Simulation summary

1. Al3In2P3Sb2 [Imm2]: PBEsol+D3(BJ) (remark: doubtful: it includes the strain energy of another functional's geometry) energy of mixing from In5P3Sb2 and Al5P3Sb2 in the Imm2 structure 4.855 meV/atom
2. Sc2InAlN4(110) surface [P4mm], 8.9 Å thick film: GGA-PBEsol ionization energy 4.02 eV
3. Cd2Zn5HgS2Te6 [Amm2]: Stillinger-Weber (force field) bulk modulus 58 GPa
4. vesignieite BaH2Cu3V2O10 [C2/m]: GGA-PBEsol (remark: not the ground state) largest spin moment on one atom 0.628 μB
5. Li2YO6I(11-20) surface [R-3], 5.1 Å thick film: HSE06 hybrid DFT surface energy 1.29 J/m2
6. ZnAlPS, (11-20)-oriented slab, ca. 13 Å thick, in the ordered crystal's own setting, outermost P sites occupied by As: optB86b-vdW electron affinity 4.12 eV
7. Y4Pd3Cu [Pmm2]: HSE12s density of states within about 0.4 eV of the Fermi level 0.578 states/eV per atom
8. TiMnRh2(110) surface [P4/mmm], 4.3 Å thick film: GGA-PBEsol net magnetic moment 1.09 μB/atom
9. RbPb2Br5 [I4/mcm], neutral Rb vacancy, 32-atom cell, from the pure elements: PET-MAD-S 1.6+D3(BJ) (machine-learned potential) formation energy 4.26 eV
10. gamma-GaSe [R3m], Pb substituting for Ga (site 2 of 2), 1 in 14: DFT-LDA (remark: doubtful: it includes the strain energy of another functional's geometry) substitution energy 1.73 eV
11. KHSe3 [P-1]: r2SCAN meta-GGA hole mass (harmonic mean over directions) 0.564 m_e
12. TaMoNiAl(110) surface [F-43m], 8.7 Å thick film: HISS calculated band gap 0.00 eV